At the PBEsol level, Ba4AsSbBr2 (P2/m, #10) (remark: doubtful) shows a low-frequency dielectric constant of 16.5.

According to SevenNet-0 (machine-learned potential), ScIr2NiB (P4/mmm) (remark: without LO-TO splitting) has a highest optical phonon frequency at Γ of 556 cm-1.

At the r²SCAN+D3(BJ)-ATM level, InTaO4 (indium tantalate) (Cmmm, #65) (shear strain of +4.5% between the [010] and [100] directions) shows a total energy per atom referenced to zero strain of 2.276 meV/atom and a shear stress σs of 1.336 GPa.

According to optPBE-vdW, CsRbBr2F2 (I4mm, #107) has a calculated band gap of 2.19 eV.

At the r²SCAN+D3(BJ)-ATM level, BaZnOS (barium zinc oxysulfide) (P63mc, #186) shows a calculated minimum direct energy gap of 2.929 eV.

According to BEEF-vdW, AuAg (R-3m) has a calculated band gap of 0.00 eV.

At the HSE06+BSE level, Ba2LaAsO6 (C2/m, #12) (remark: doubtful) shows a binding energy Eb of the lowest-energy direct exciton of 0.708 eV and an index of refraction at 589 nm (excitons included) of 2.061.

At the PET-OMAD-S (machine-learned potential) level, HfTiGe2Si2 (C2, #5) shows a volume per atom of 15.7 Å3/atom.

At the PBEsol level, Ti2Ru (P-3m1, #164) shows a lowest ω_opt(Γ) (< 0 if imaginary) of 160.4 cm-1.

At the HSE06 level, MnIn (P6/mmm, #191) (under uniaxial strain of -1% in the [11-20] direction) shows a calculated band gap of 0.00 eV.

According to HSE06, ZrMoZn4 (F-43m) has a calculated band gap of 0.00 eV.

According to SevenNet-0+D3(BJ) (machine-learned potential), IrSnTe (P21/c, #14) has a B0 of 112 GPa.

At the HISS level, Co2PtNi (I4/mmm, #139) (-1% biaxial strain parallel to (100)) shows a calculated band gap of 0.00 eV.

At the PBEsol level, Mn10PbSi (C2/m) (remark: doubtful) shows a B0 of 201 GPa.

According to SCAN, BaMgPt2Si (I-4m2, #119) has a DOS within ~0.2 eV of EF of 0.513 states/eV per atom.

According to r²SCAN+rVV10+SOC, OsSi4P4 (P1, #1) has a calculated minimum direct energy gap of 2.010 eV.